DFT results

crystal  symmetry  theory  result
PuTl2KBr6  No. 14  r2SCAN+U  mean Bader charge on potassium atoms 0.85 e; mean Bader charge on thallium atoms 0.72 e; mean Bader charge on plutonium atoms 1.95 e; mean Bader charge on bromine atoms -0.71 e
Na2Mn2FeP3O12  No. 5  r2SCAN+U  total magnetic moment per atom 0.25 μB per atom